{"compound": "lead hafnate (PbHfO₃)", "space_group": "P4mm, no. 99", "system": "-1.6% strain applied along the [001] axis", "method": "PBEsol", "energy relative to the unstrained structure [meV atom⁻¹]": 2.181, "uniaxial stress (tension positive) [GPa]": -3.314}